Calculated properties

formula & system & theory & remark & result \\
\hline
SiH3CH3* → SiH2CH3* + H* step on Ni/Si-terminated NiSi(111) carrying 1.9 preadsorbed N,N'-dimethylacetamidinate (Me-amd) ligands per nm² & 1.54 nm² cell, Me-amd: N,N'-dimethylacetamidinate & optB88-vdW//rev-vdW-DF2 & the same calculation in rev-vdW-DF2 missed its lab check on clean surfaces' barriers; the search may have missed a lower arrangement of the layer & ETS − EIS, with the adsorbed reactant as initial state 0.48 eV; ETS relative to the gas-phase reactant -0.02 eV \\
SiH4* → SiH3* + H* step on Co/Si-terminated CoSi(100) carrying 2.6 preadsorbed acetylacetonate (acac) ligands per nm² & 1.56 nm² cell, acac: acetylacetonate & rev-vdW-DF2 & this method missed its lab check on clean surfaces' barriers; the barrier may be too high, as the path starts above the reactants' lowest state & ETS − EIS, with the adsorbed reactant as initial state 0.44 eV; reverse activation barrier from the separately adsorbed products 0.21 eV \\
H2O* → OH* + H* step on ruthenium(10-15) carrying 1.2 preadsorbed 1,3-cyclohexadiene (chd) molecules per nm² & 1.69 nm² cell, chd: 1,3-cyclohexadiene & rev-vdW-DF2 & this method missed its lab check on clean surfaces' barriers & ETS − EIS, with the adsorbed reactant as initial state 0.59 eV; reverse activation barrier from the separately adsorbed products 1.41 eV \\
Rh(CH2CHCH2)3(a) → Rh(CH2CHCH2)2(CH2CHCH)(a) + H(a) on the Rh(111) surface with a preadsorbed hydrogen density of 5.1 atoms/nm² & surface cell area 1.57 nm² & RPBE//rev-vdW-DF2 & the barrier may be far too high, as the path may not begin at the reactant's lowest pose; the barrier may be too low, as DFT didn't follow the whole path; the reactant is unbound in this method, so this means little & ETS − EIS, with the adsorbed reactant as initial state 0.37 eV \\
the reaction Al(CH3CH(CH2)CH3)2F* → Al(CH3CH(CH2)CH3)F* + CH3CH(CH2)CH3* on Al-terminated Ni2Al3(10-11) & - & RPBE//rev-vdW-DF2 & - & ETS − EIS, with the adsorbed reactant as initial state 0.46 eV; ETS relative to the gas-phase reactant -0.38 eV \\
reaction Ti(N(CH3)2)2Cl2* → Ti(N(CH3)2)Cl2* + N(CH3)2* on Si-terminated C54-TiSi2(111) precovered with 8.8 Cl per nm² & surface cell area 1.36 nm² & rev-vdW-DF2 & this method missed its lab check on clean surfaces' barriers; the surface itself rearranges; the layer rearranges into a lower form than its reference; counts from the reactant's rearranged layer; the top may be too high, as its layer is in a higher form than the reactant's; the search may have missed a lower arrangement of the layer; may include a further rebuilding of the surface; DFT didn't follow the whole path & ETS − EIS, with the adsorbed reactant as initial state 3.73 eV \\
Hf(NH3)F3* dissociation into HfF3* and NH3* on the Hf/N-terminated HfN(100) surface & - & rev-vdW-DF2 & this method missed its lab check & ETS − EIS, with the adsorbed reactant as initial state 0.60 eV \\
the reaction MoCl5* → MoCl4* + Cl* on Mo(321) precovered with 7.2 CO per nm² & 1.11 nm² cell & rev-vdW-DF2 & this method missed its lab check on clean surfaces' barriers; the layer rearranges into a higher form than its reference, and a lower one may exist; it may split as it lands & ETS − EIS, with the adsorbed reactant as initial state 0.17 eV \\